Computed values

When ScFe2Ga2C (P4/mmm) is calculated with r²SCAN (remark: metallic, and in good metals electrons carry most of the heat), the Pugh ratio (K/G) is 1.79, the longitudinal sound velocity is 5.95 km s⁻¹, the S-wave velocity VS is 3.37 km s⁻¹, the vm is 3.74 km s⁻¹, the Debye temperature TD is 470 K and the minimum lattice thermal conductivity κ_min is 1.3 W/m-K.